First-principles data

PBEsol gives VNa3Te4 [P-43m, cubic] a V/N of 52.9 Å3/atom.

r2SCAN predicts that In2Ag4Ca3 [C2/m, monoclinic] has a V/N of 24.6 Å3/atom.

HSE06 gives AuAgSr2O4 [C2/m, monoclinic] a V/N of 15.7 Å3/atom.

r2SCAN+SOC predicts that ordered LaAu2ZnAl0.5Ga0.5 [C222, orthorhombic] has a V/N of 20.8 Å3/atom.

TPSS gives BiGaO4 [Cmmm, orthorhombic] a V/N of 12.1 Å3/atom.

SevenNet-l3i5 (machine-learned potential) predicts that Ni3P2 [P-4m2, tetragonal] has a V/N of 12.3 Å3/atom.

PBEsol predicts that BaCaTi2O6 [Pmm2] (+1.2% biaxial strain in the (100) plane) has a V/N of 12.3 Å3/atom.

HSE06 gives AlCuTe2 [Fdd2, orthorhombic] a V/N of 27.6 Å3/atom.

MS-PBEl gives CdSr2BaTe4 [P2/m, monoclinic] a V/N of 38.3 Å3/atom.

HSE06+D3 gives C12H4F4Cl2Se2 [P-1] a V/N of 14.0 Å3/atom.

HSE06+D3 gives LaF2I [R-3m, rhombohedral] ((0001) plane strained biaxially by +3%) a V/N of 23.4 Å3/atom.

PBEsol gives Ga3B2As5 [Imm2] a V/N of 18.6 Å3/atom.